Computed values

At the DFT (PBEsol) level, the (100) surface of In3P2As (C2) (18.9 Å film) shows a CBM depth below vacuum of 4.31 eV.
At the hybrid DFT (HSE06) level, the (0 1 0) surface plane of AgBaSbSe₃ (P2₁/m) (10.6 Å film) shows a CBM depth below vacuum of 3.28 eV.
At the r2SCAN+rVV10 level, the (112̄0) surface plane of ScLuLa₂O₆ (P3m1) (7.4 Å film) shows a CBM depth below vacuum of 1.00 eV.
According to hybrid DFT (HSE06), the (0 1 0) surface plane of Sr₂ZnNBi (P2₁/m) (4.2 Å film) has a CBM depth below vacuum of 1.85 eV.
According to r2SCAN+rVV10, the (0 1 0) surface plane of CdAuKS₂ (P2/c) (5.3 Å film) has a CBM depth below vacuum of 2.60 eV.
At the DFT (r2SCAN) level, a (112̄0)-oriented film of CuScO₂ (about 10 Å thick) shows a CBM depth below vacuum of 1.69 eV.
At the hybrid DFT (HSE06) level, the (1 1 0) surface plane of MnSc₂Mg₂S₆ (C2/m) (10.4 Å film) shows a CBM depth below vacuum of 3.48 eV.
At the r2SCAN+D4 level, the (0 1 0) surface plane of Ga₂InAsSb₂ (Imm2) (12.9 Å film) shows a CBM depth below vacuum of 4.03 eV.
According to HSEsol, the (0 1 0) surface plane of CuScSrTe₃ (P2₁/m) (6.3 Å film) has a CBM depth below vacuum of 3.57 eV.
At the DFT (r2SCAN) level, the (1 1 0) surface plane of WHfO₄ (I4₁md) (7.2 Å film) shows a CBM depth below vacuum of 3.93 eV.
At the DFT (r2SCAN) level, the (11-20) surface of NaInSe2 (R-3m) (9.9 Å film) shows a CBM depth below vacuum of 3.70 eV.
At the hybrid DFT (HSE06) level, the (112̄0) surface plane of Ga₂In₂AsSb₃ (P3m1) (8.8 Å film) shows a CBM depth below vacuum of 3.63 eV.
According to hybrid DFT (HSE06), a (101̄1)-oriented film of PbLi₂Na₂Sb₂ (about 8 Å thick (on the ordered crystal's own axes), with In for the outermost Li) has a CBM depth below vacuum of 3.55 eV.
According to DFT (r2SCAN), the (1 0 0) surface plane of CdMg₂Se₂Te (Cmc2₁) (13.0 Å film) has a CBM depth below vacuum of 3.38 eV.
According to hybrid DFT (HSE06), the (0 1 0) surface plane of Al₃InAs₃Sb (Cm) (6.3 Å film) has a CBM depth below vacuum of 4.71 eV.
According to hybrid DFT (HSE06), the (101̄0) surface plane of corundum-type In₂S₃ (3.8 Å film) has a CBM depth below vacuum of 4.13 eV.
At the HSE12 level, the (0 1 0) surface plane of HgAg₂GeSe₃Te (Cm) (8.4 Å film) shows a CBM depth below vacuum of 4.19 eV.
At the DFT (r2SCAN) level, a 2D slab of Pt₃VS₃Se₅ (Cm) (2 layers) (remark: doubtful) shows a CBM depth below vacuum of 5.22 eV.
At the DFT-LDA level, a 2D slab of In₂Ca₂S₅ (P3̄m1) (1 layer) shows a CBM depth below vacuum of 4.94 eV.
According to WC, the (010) surface of Mg5CdS6 (C2/m) (5.5 Å film) has a CBM depth below vacuum of 3.87 eV.
Measurements on BN (cubic, F-43m) find an electron affinity of -0.3 eV. According to HSEsol, a sheet of h-BN (P63/mmc) (1 layer) has a CBM depth below vacuum of 0.94 eV.
At the rVV10 level, a sheet of CaS2C2O6F6 (R-3) (2 layers) shows a CBM depth below vacuum of 1.78 eV.
At the TASK level, the (100) surface of HfGeO4 (P4/nbm) (12.7 Å film) shows a CBM depth below vacuum of 2.53 eV.
At the TASK level, a sheet of Bi4Sb2Se4Te5 (Cm) (1 layer) (remark: doubtful) shows a CBM depth below vacuum of 4.00 eV.